Q: What does r²SCAN give for Ba<sub>2</sub>Mg<sub>3</sub>Cu<sub>2</sub> [C2/m, #12]?
A: The nearest neighbours (Mg–Cu) is 2.79 Å and the nearest neighbours (Ba–Cu) is 3.27 Å.

Q: What does r²SCAN give for Ag<sub>3</sub>IrF<sub>6</sub> [P2<sub>1</sub>/c, #14]?
A: The mean electron mass is 0.52 electron masses.

Task: estimate the r2SCAN shifted to the HSE06 gap result for Gd<sub>3</sub>CuGeS<sub>7</sub> [P6<sub>3</sub>, #173].
Answer: refractive index at long wavelengths 2.60, electronic permittivity 6.75, refractive index at 589 nm 2.76, birefringence at long wavelengths 0.061, birefringence at 589 nm 0.083 and Abbe number 12

Q: What does r²SCAN give for AgCuSc<sub>2</sub>O<sub>4</sub> [P-6m2, #187]?
A: The energy of formation is -2.5 eV per atom.